Calculated properties

| compound | space group | case | theory | remark | substitution energy [eV] |
|---|---|---|---|---|---|
| InCu3O2 | R-3m | Zn substituting for Cu, 1 in 12 | GGA-PBE | doubtful: it includes the strain energy of another functional's geometry | -0.1 |
| HfTi4N5 | C2/m | P substituting for N (next to 2 Hf and 4 Ti), 1 in 15 | r²SCAN | doubtful: it includes the strain energy of another functional's geometry | 4.0 |